First-principles data

Zn4Zr3TiN8 (P3m1) by at 0 K, r²SCAN -> largest component of the clamped Pockels tensor 6.83 pm/V, maximum clamped EO figure of merit n³r/ε_r (ε_r in the field direction) 3.18 pm/V, n³r^S in the optimum orientation 160.3 pm/V
NaNbO3 (R3c, rhombohedral) by at 0 K, r²SCAN+rVV10 -> largest component of the clamped Pockels tensor 41.71 pm/V, n³r^S in the optimum orientation 433.6 pm/V, maximum clamped EO figure of merit n³r/ε_r (ε_r in the field direction) 11.77 pm/V
NaLaSn2(P2S6)2 (P1, triclinic) by at 0 K, r²SCAN -> largest component of the clamped Pockels tensor 23.04 pm/V, maximum clamped electro-optic figure of merit n³r 355.7 pm/V, maximum clamped EO figure of merit n³r/ε_r (ε_r in the field direction) 14.00 pm/V
Na2BiAsS4 (P1, triclinic) by at 0 K, r²SCAN+rVV10 -> largest component of the clamped Pockels tensor 69.78 pm/V, maximum clamped electro-optic figure of merit n³r 1782.7 pm/V, maximum clamped electro-optic figure of merit n³r/ε (ε along the field) 58.30 pm/V